DFT results

aqueous oxidation of the Si-Si bond of SiH3-SiH3 (a cluster model of silicon) by peracetic acid, 3 further explicit waters, etchant at 1 mol/L, one-step oxidation by r²SCAN-D4/SMD//B3LYP-D4 (remark: this method missed its lab check; the change with temperature is unreliable) => lg(k/s⁻¹) per bond from Eyring theory at 80 °C and c(etchant) = 1 mol/L 0.3
Si–Si oxidation in SiH2(OH)–SiH2OH (Si cluster model) by CH3COOOH(aq), 3 further explicit waters, etchant at 1 mol/L, multistep oxidation by r²SCAN-D4/SMD//B3LYP-D4 (remark: this method missed its lab check; the change with temperature is unreliable) => lg(k/s⁻¹) per bond from Eyring theory at 80 °C and c(etchant) = 1 mol/L 4.2
the aqueous cleavage of the Si-O bond of Si(OH)3-OH by HF with H3PO4, 3 further explicit waters, etchant at 1 mol/L, its parts already together, associative path by PBE0-D3(BJ)/SMD//B3LYP-D4 (remark: this method missed its lab check; the change with temperature is unreliable) => log10(k_Eyring/s⁻¹) per bond at 80 °C with 1 mol/L pre-associated etchant 2.5, log10(k_Eyring/s⁻¹) per bond at 160 °C with 1 mol/L pre-associated etchant 2.5
the aqueous oxidation of the Si-H bond of Si(GeH3)(SiH3)(OH)-H (a cluster model of SiGe) by HO2⁻, 3 further explicit waters, etchant at 1 mol/L, multistep oxidation by r²SCAN-D4/SMD//B3LYP-D4 (remark: this method missed its lab check; the change with temperature is unreliable) => lg(k/s⁻¹) per bond from Eyring theory at 80 °C and c(etchant) = 1 mol/L 7.7